{"formula": "reaction AlH3(N(CH3)3)* → AlH3* + N(CH3)3* on Al/Sc-terminated Al3Sc(111) precovered with 16.4 Al per nm²", "case": "cell cross-section 1.16 nm^2", "xc": "RPBE//rev-vdW-DF2", "remark": "the surface itself rearranges; the layer rearranges into a lower form than its reference; only an estimate, as no saddle converged", "activation energy from the adsorbed reactant [eV]": 0.55, "transition-state energy referenced to the vapor-phase reactant [eV]": 0.06, "ΔEa,app (covered − clean), with gas-phase reference states [eV]": 0.24}
{"formula": "gas-phase reaction BHI2 → BI + HI", "xc": "ωB97M(2)//PBE0-D3(BJ)", "remark": "the same calculation in ωB97M-V missed its lab check on main-group barriers; the saddle lies below the separated products", "ΔH‡_298 (single step) [kJ mol⁻¹]": 338.5}
{"formula": "an isolated pair of neutral Xe and Cs atoms", "case": "lowest electronic state found", "xc": "scalar-relativistic r2SCAN", "E_HOMO at R = 0.8 Å [eV]": -4.06, "E_HOMO at R = 0.9 Å [eV]": -3.03, "E_HOMO at R = 1 Å [eV]": -3.11, "E_HOMO at R = 1.1 Å [eV]": -2.69, "E_HOMO at R = 1.2 Å [eV]": -1.84, "E_HOMO at R = 1.3 Å [eV]": -2.59}
{"formula": "antipolar orthorhombic Pbca HfO2 with a calcium cation fraction of 3.12% and a compensating oxygen-vacancy concentration of 1.56% of O sites", "case": "Hf31CaO63 SQS supercell, one configuration, matched to the polar phase's (111) plane at +3% biaxial strain, own lowest-energy orientation", "xc": "HSE06 on r2SCAN+rVV10 geometries", "remark": "not checked against measurements", "relative energy (polar Pca2_1 film = 0) [meV per formula unit]": 1.8}
{"formula": "amorphous InGaZnO4", "case": "O atom (bonded to 2 Ga; to 1 In and 2 Ga without the defect; 3.15 Å from the defect) at an O vacancy (charge +2; the missing O was bonded to 2 Ga and 1 Zn; nearest metals Zn at 1.9 Å, Ga at 2.1 Å, Ga at 2.7 Å, In at 3.6 Å and Ga at 3.8 Å)", "xc": "r²SCAN", "remark": "not checked against measurements; a learned potential made the glass; includes a lasting rearrangement of the glass; without the cell's charged background, about 0.2 eV higher per unit of positive charge; with the core hole its sign may differ", "initial-state O 1s core-level binding energy shift relative to the O average in the defect-free film [eV]": -0.11, "change in the atom's initial-state O 1s binding energy on introducing the defect [eV]": -0.46}
{"formula": "polar orthorhombic (Pca21) Hf0.5Zr0.5O2 with Al on 12.5% of the cation sites and Ta on 12.5% of the cation sites", "case": "stress-free, one quasi-random Hf12Zr12Al4Ta4O64 cell, uniform polarization reversal with oxygen crossing the cation planes, through Pbcm", "xc": "DFT-LDA", "remark": "the same calculation in r2SCAN+rVV10 missed its lab check; real films switch at far lower fields", "forward-switching intrinsic Ec, from the steepest gradient of the energy–polarization path [MV/cm]": 14.7, "intrinsic switching field from the maximum slope of the energy path, backward [MV/cm]": 15.4}
{"formula": "isolated Al2O3(100) slab of 6 cation layers built from the θ phase (C2/m)", "case": "11.8 × 2.9 × 5.6 Å cell setting, 2×1 lateral supercell, uptake of 2 HCl per 33 Å² of each surface", "xc": "one-shot HSE06 on r2SCAN+rVV10 orbitals and geometries", "remark": "this method missed its lab check; some molecules are loosely bound and turn easily; sensitive to the arrangement of H; the k-mesh can miss a band edge", "average bulk-referenced IP of the two surfaces [eV]": 9.85}
{"formula": "reaction TaBr* → Ta* + Br* on N-terminated ε-TaN(10-11)", "xc": "optB88-vdW//rev-vdW-DF2", "remark": "this method puts whole depositions too far uphill", "reaction energy at infinite separation of the adsorbed species [eV]": 0.40}
{"formula": "gas-phase reaction BiH2(NEt2) → BiH + HNEt2", "xc": "CCSD(T)//PBE0-D3(BJ)", "remark": "not checked against measurements; spin-orbit coupling is treated only roughly", "reaction enthalpy at 298 K [kJ mol⁻¹]": -24.0}
{"formula": "clean W(110)", "case": "HfI4 adsorbed on a full inhibitor layer of acetylacetone (enol) (bound by Hacac → C5H7O2* + ½ H2; 2.7 per nm²), less one molecule per cell,, at a gas pressure of 10 Pa, in a 1.48 nm² simulation cell", "xc": "transition-state theory on optB88-vdW//r2SCAN+rVV10", "remark": "not checked against measurements; with estimated vibrations", "log10 of the equilibrium fractional coverage of the molecular (non-dissociated) precursor state at 250 °C, ignoring its reactions": 0.0}
{"formula": "amorphous In-Ga-Zn oxide (In:Ga:Zn = 5:1:6)", "case": "In atom (bonded to 5 O; 3.62 Å from the defect) at an O vacancy holding one H (charge -1; as H on metal; the missing O was bonded to 1 In, 1 Ga and 2 Zn; nearest metals Zn at 2.0 Å, In at 2.1 Å, Zn at 2.3 Å, Ga at 2.4 Å and Zn at 2.9 Å)", "xc": "r²SCAN", "remark": "not checked against measurements; a learned potential made the glass; it may ionize in a larger cell; metals trap two of the electrons, and in HSE06 such forms are almost never as stable as charge +1; without the cell's charged background, about 0.2 eV higher per unit of positive charge; with the core hole its sign may differ", "initial-state In 1s core-level binding energy shift relative to the In average in the defect-free film [eV]": -0.41, "change in the atom's initial-state In 1s binding energy on introducing the defect [eV]": -0.38}
{"formula": "freestanding (101)-oriented tetragonal HfO2 (P42/nmc) thin film with a thickness of 5 cation layers", "case": "top and bottom surfaces each with 1 H2O added per 45 Å², Miller indices of the 3.6 × 3.6 × 5.2 Å cell", "xc": "PBEsol on r2SCAN+rVV10 geometries", "remark": "not checked against measurements", "excess energy over the bulk monoclinic (P21/c) polymorph and free H2O molecules at 0 K [meV per cation]": 308.8, "bulk energy of the parent phase with respect to monoclinic P21/c bulk [meV per cation]": 134.8}
{"formula": "entrance-channel complex of the gas-phase MoO2Br2 + N2H4 → MoO(NH2NH)(OH)Br2 addition", "case": "in the singlet electronic state", "xc": "ωB97M-V//ωB97X-D3(BJ)", "remark": "not checked against measurements", "enthalpy at 298 K with respect to the infinitely separated reactants [kJ mol⁻¹]": -80.6}
{"formula": "V2AlC", "sg": "P63/mmc", "case": "H migration by the interstitial mechanism, no tunneling, in the slowest direction, along [001]", "xc": "PBEsol + harmonic transition-state theory on rescaled r2SCAN geometries and vibrations", "remark": "not checked against measurements", "log₁₀ D (D in m²/s) at 100 °C": -35.4, "log₁₀ D (D in m²/s) at 400 °C": -21.8, "log₁₀ D (D in m²/s) at 800 °C": -15.5, "effective activation energy of diffusivity, −kB d(ln D)/d(1/T), at 400 °C [eV]": 2.25, "log₁₀[D₀/(m² s⁻¹)] at 400 °C": -4.9}
{"formula": "CuAl2 (copper dialuminide)", "sg": "I4/mcm, #140", "case": "(100)-oriented surface, outer planes as cut: Al2/Cu2/Al2/Al2 at depths of 0.0/1.0/1.9/3.0 Å, axes: 6.0 × 6.0 × 4.9 Å", "xc": "RPBE//rev-vdW-DF2", "remark": "not checked against measurements", "E_vac − EF [eV]": 4.32}
{"formula": "B4C", "sg": "Cm", "case": "interstitial Cr", "xc": "r2SCAN with HSE06 band edges", "remark": "a lower state may be missing; such peaks were too low in GaN", "free-to-bound emission peak (radiative electron capture, initial q = +1) [eV]": 1.94}
{"formula": "gaseous FeF(CO)2⁺", "case": "quintet, cation of: dicarbonylfluoroiron", "xc": "ωB97X-D3(BJ)", "Fe Hirshfeld charge [e]": 0.65, "F Hirshfeld charge [e]": -0.24, "charge per CO ligand (Hirshfeld) [e]": 0.29, "unpaired spin population on iron from Hirshfeld analysis": 3.62, "unpaired spin population on fluorine from Hirshfeld analysis": 0.26, "Hirshfeld-integrated spin density on each CO fragment": 0.06}
{"formula": "cubic boron arsenide", "sg": "F-43m, #216", "case": "Cu_i, q = +1, without phonon-carrier scattering", "xc": "HSE06 (partly with r2SCAN force constants) + T-matrix and Boltzmann transport", "remark": "the same calculation in r2SCAN missed its lab check on dopants that give free carriers", "defect concentration giving ΔκL/κL,0 = −10% at 300 K [cm^-3]": 4.8e+17, "defect concentration giving ΔκL/κL,0 = −50% at 300 K [cm^-3]": 5.1e+18}
{"formula": "Ca2Pd2Cd", "sg": "Immm", "case": "r2SCAN structure, axes a < b < c", "xc": "r2SCAN + Boltzmann transport with a constant mean free path", "remark": "this method missed its lab check; the bands' parts of the mean Hall coefficient nearly cancel, so unequal scattering could change even its sign", "weak-field ordinary Hall coefficient at 295 K with the magnetic field along the a axis [×10⁻¹⁰ m³/C]": -0.114, "ordinary RH (B ∥ b, B → 0, 295 K) [×10⁻¹⁰ m³/C]": -0.127, "RH (ordinary, B → 0, B ∥ c, T = 295 K, negative if electron-like) [×10⁻¹⁰ m³/C]": -0.825, "orientationally averaged weak-field ordinary Hall coefficient at 295 K [×10⁻¹⁰ m³/C]": -0.355}
{"formula": "H3O⁺-assisted hydrolytic cleavage of the Ge–O linkage of Ge(OH)2F-OSiH3 (a molecular model of SiGe oxide) in water", "case": "plus 3 explicit H2O, etchant conc. 1 M, proceeding associatively", "xc": "LC-ωPBE-D3(BJ)/SMD//B3LYP-D4", "remark": "this method missed its lab check; probably too high, as the hydronium must stay beside the bond", "complexation free energy at 25 °C (reactant complex minus separated reactants) [kJ mol⁻¹]": 32.8, "free energy of the Ge–O bond-forming transition state TS1 relative to the isolated reactants at 25 °C [kJ mol⁻¹]": 50.6, "free-energy difference at 25 °C (first intermediate, an adduct, minus separated reactants) [kJ mol⁻¹]": 37.6, "Gibbs free energy of TS2 (2 H transfers) relative to the separated reactants at 25 °C [kJ mol⁻¹]": 50.7, "G(INT2, adduct) − G(separated reactants) at 25 °C [kJ mol⁻¹]": 51.6, "Gibbs free energy change from the isolated reactants to transition state 3 (germanium–oxygen bond scission) at 25 °C [kJ mol⁻¹]": 57.4}
{"formula": "gas-phase dissociation AlMe2(OSiMe3)⁻ → AlMe(OSiMe3) + CH3⁻", "xc": "ωB97M-V//ωB97X-D3(BJ)", "remark": "not checked against measurements; the ion is at best metastable", "dissociation energy (T = 0 K) [eV]": 3.48}
{"formula": "reaction Si2* → 2 Si* on Ni-terminated δ-Ni2Si(100) (axes b < a < c)", "xc": "RPBE//rev-vdW-DF2", "remark": "not checked against measurements; the surface itself rearranges", "reaction energy at infinite separation of the adsorbed species [eV]": -0.05}
{"formula": "splitting of a free SbO2F molecule into neutral SbO2 and F fragments", "xc": "ωB97M-V//ωB97X-D3(BJ)", "remark": "not checked against measurements; unsure, as CCSD(T) disagrees", "D_0 [eV]": 3.56}
{"formula": "Lu2Ni2In", "sg": "Cmmm", "case": "r2SCAN structure, axes c < a < b", "xc": "HSE06 + Boltzmann transport with a constant mean free path", "remark": "the same calculation in r2SCAN missed its lab check; a component's sign depends on the scattering that is assumed; so anisotropic that a polycrystal's value can lie far from the mean", "weak-field ordinary Hall coefficient at 295 K with the magnetic field along the a axis [×10⁻¹⁰ m³/C]": -3.41, "ordinary RH (B ∥ b, B → 0, 295 K) [×10⁻¹⁰ m³/C]": -0.199, "RH (ordinary, B → 0, B ∥ c, T = 295 K, negative if electron-like) [×10⁻¹⁰ m³/C]": -0.351, "orientationally averaged weak-field ordinary Hall coefficient at 295 K [×10⁻¹⁰ m³/C]": -1.32}
{"formula": "the reaction HCN* → CN* + H* on Ni/Si-terminated NiSi(111)", "xc": "harmonic transition-state theory on RPBE//rev-vdW-DF2", "log10 of the forward rate constant in s⁻¹ at 200 °C": -0.9, "log10 of the forward rate constant in s⁻¹ at 300 °C": 1.7, "log10 of the forward rate constant in s⁻¹ at 400 °C": 3.5, "log₁₀(k_−1/s⁻¹), reverse step, per site with θ = 1 for each reacting adsorbate, T = 300 °C": -0.1, "log10 of the probability of reaction per surface impingement from the gas at 300 °C": -4.6}
{"formula": "gas-phase dissociation Ni(CO)2(NMe3)⁺ → Ni(CO)2 + NMe3⁺", "xc": "ωB97M-V//ωB97X-D3(BJ)", "remark": "not checked against measurements; the double hybrid and the other functionals disagree", "dissociation energy (T = 0 K) [eV]": 2.54}
{"formula": "amorphous In-Zn oxide (In:Zn = 1:3)", "case": "O atom (bonded to 1 In and 3 Zn; 2.73 Å from the defect) at interstitial H (charge -1; as H on metal; nearest metals Zn at 1.7 Å, Zn at 1.7 Å, Zn at 2.9 Å, In at 2.9 Å and Zn at 3.1 Å)", "xc": "r²SCAN", "remark": "such values missed their lab check; a learned potential made the glass; usually not the lowest form at this charge; the sign means little, as η is near 1", "electric quadrupole coupling constant C_Q of the O-17 nucleus [MHz]": -2.40, "ηQ": 0.93}
{"formula": "short-circuited capacitor of tetragonal P4mm KNbO3(001) with TiN(001) electrodes", "case": "17 cation planes thick, ending in KO, rock-salt TiN strained to fit the film, abrupt single-domain model, polarity named as it started", "xc": "RPBE on r2SCAN+rVV10 geometries", "remark": "not checked against measurements; the electrode is strained by up to 6.0%; the film lost most of its polarization as it relaxed; carriers spilled into the film in r2SCAN+rVV10, so barriers and fields reflect a pinned band edge, not the interface; rough, as the potential in the film isn't linear", "electric field across the film thickness (negative when opposing the polarisation) [MV/cm]": 0.0}
{"formula": "amorphous In-Zn oxide (In:Zn = 1:2)", "case": "Zn atom (neighbours O at 1.94, 1.95 and 1.96 Å; H at 1.78 Å; nearest metal Zn at 3.12 Å; 1.78 Å from the defect) at an O vacancy holding two H (charge 0; as two H on metals; the missing O was bonded to 4 In; nearest metals In at 2.3 Å, In at 2.6 Å, In at 2.6 Å, In at 2.8 Å and Zn at 3.0 Å)", "xc": "r²SCAN", "remark": "such values missed their lab check; a learned potential made the glass", "⁶⁷Zn C_Q [MHz]": 23.2, "ηQ": 0.47}
{"formula": "reaction Mo(N(CH3)2)(NH2)* → Mo(N(CH3)2)* + NH2* on Mo/N-terminated β-Mo2N(001)", "xc": "harmonic transition-state theory on rev-vdW-DF2", "remark": "this method missed its lab check on barriers", "log10 of the forward rate constant in s⁻¹ at 200 °C": 1.7, "log10 of the forward rate constant in s⁻¹ at 300 °C": 3.7, "log10 of the forward rate constant in s⁻¹ at 400 °C": 5.1, "log₁₀(k_−1/s⁻¹), reverse step, per site with θ = 1 for each reacting adsorbate, T = 300 °C": 11.4}
{"formula": "GaMe3 adsorbed on fluorinated anatase TiO2(101), with 5.2 terminal F and 5.2 bridging F per nm²", "case": "not dissociated, surface concentration 0.86E14 cm-2", "xc": "r2SCAN+rVV10", "remark": "the gap nearly closes, so it's sensitive to the cell and method", "adsorbate charge state from Bader charge analysis (net charge, electron gain negative) [e]": 0.23, "adsorption-induced vacuum level shift [eV]": -0.37}
{"formula": "aqueous conversion of [Cu(C2O4)(OH)(H2O)2]⁻ (square pyramidal, doublet, ligand bound by 2 carboxyl O) to [Cu(C2O4)(OH)(H2O)]⁻ (square planar, doublet, ligand bound by 2 carboxyl O)", "case": "balanced by liquid water; ligand, in any protonation state: oxalate", "xc": "r2SCAN-D4/SMD//B3LYP-D4 with no outer waters", "remark": "not checked against measurements", "standard-state Gibbs free energy change (25 °C) [kJ mol⁻¹]": -6.3}